{"formula": "Dy5Ho3N8", "sg": "R-3m", "xc": "r²SCAN", "mh* (ab plane) [m₀]": 0.46, "mh* along c [m₀]": 0.47}
{"formula": "CoAg2CaF6", "sg": "#14", "xc": "r²SCAN+U", "valence-band hole effective mass at an angle of 8° to a [m₀]": 30}
{"formula": "C7H6N2S3", "sg": "P21/c", "xc": "r²SCAN+rVV10", "mh* (16° from c*) [m₀]": 0.80, "hole eff. mass (b direction) [m₀]": 3.1, "valence-band hole effective mass at an angle of 16° to a [m₀]": 4.8}
{"formula": "InHgPSe", "sg": "#160", "xc": "r²SCAN+rVV10", "mh* (ab plane) [m₀]": 0.37, "mh* along c [m₀]": 1.1}
{"formula": "YbBr2", "sg": "Pnnm", "xc": "r²SCAN+rVV10", "mh* along c [m₀]": 40, "hole eff. mass (b direction) [m₀]": 50}
{"formula": "UAgNaSe3", "sg": "#63", "xc": "r²SCAN+rVV10", "effective mass of holes in the a direction [m₀]": 1.9, "mh* along c [m₀]": 2.0, "hole eff. mass (b direction) [m₀]": 4.4}
{"formula": "GaZn2LiSe4", "sg": "#121", "xc": "r²SCAN", "mh* (ab plane) [m₀]": 0.77, "mh* along c [m₀]": 0.70}
{"formula": "RbK2LiPb4", "sg": "Cmcm", "xc": "r²SCAN", "effective mass of holes in the a direction [m₀]": 0.071, "mh* along c [m₀]": 0.50, "hole eff. mass (b direction) [m₀]": 32}
{"formula": "Tl2Cu2PuS4", "sg": "C2/m", "xc": "r²SCAN", "hole eff. mass (b direction) [m₀]": 0.82, "valence-band hole effective mass at an angle of 7° to a [m₀]": 5.3, "mh* (7° from c*) [m₀]": 16}
{"formula": "TaFeTe2", "sg": "#8", "xc": "r²SCAN+rVV10", "hole eff. mass (b direction) [m₀]": 0.57, "mh* at 6° from [101] [m₀]": 3.6, "mh* at 8° from [10−1] [m₀]": 4.6}
{"formula": "Na2H2Te", "sg": "C2/c", "xc": "r²SCAN", "mh* (6° from c*) [m₀]": 1.2, "hole eff. mass (b direction) [m₀]": 1.9, "valence-band hole effective mass at an angle of 6° to a [m₀]": 2.6}
{"formula": "Hg2GeO4", "sg": "Fddd", "xc": "r²SCAN", "effective mass of holes in the a direction [m₀]": 2.4, "mh* along c [m₀]": 3.0, "hole eff. mass (b direction) [m₀]": 6.6}
{"formula": "C14H34B18CoOS4", "sg": "#1", "xc": "r²SCAN+rVV10", "effective mass of holes in the a direction [m₀]": 1.7}
{"formula": "In3KCs2F12", "sg": "#166", "xc": "r²SCAN", "mh* (ab plane) [m₀]": 15, "mh* along c [m₀]": 7.5}
{"formula": "dilead trioxide", "sg": "#31", "xc": "r²SCAN", "mh* along c [m₀]": 0.90, "effective mass of holes in the a direction [m₀]": 1.1, "hole eff. mass (b direction) [m₀]": 3.6}
{"formula": "ZnTcF6", "sg": "R-3", "xc": "r²SCAN", "mh* (ab plane) [m₀]": 7.0, "mh* along c [m₀]": 4.4}